DFT results

| Compound | Symmetry | Method | Result |
|---|---|---|---|
| Zr3Sc2Ge4 | P21/c | DFT (r2SCAN) | Sc 3d contribution to N(E_F) in states per eV per Sc atom 0.81; Zr 4d contribution to N(E_F) in states per eV per Zr atom 0.99; Ge 4s contribution to N(E_F) in states per eV per Ge atom 0.008; Ge 4p contribution to N(E_F) in states per eV per Ge atom 0.10 |
| Tc2HgYO8 | P-3m1 | r2SCAN+rVV10 | total magnetic moment per atom 0.1 μ_B/atom |